Computed values

Formula	Space group	Method	Crystallographic density D<sub>x</sub> [g cm⁻³]	Mean nearest-neighbour distance [angstrom]	a-axis lattice constant [angstrom]	c [angstrom]	Mean bond length between the Si site and its 12 nearest neighbours [angstrom]
Ta<sub>2</sub>ZrSiC<sub>2</sub>	P6<sub>3</sub>mc	r²SCAN	10.33	2.302	3.225	18.04	2.983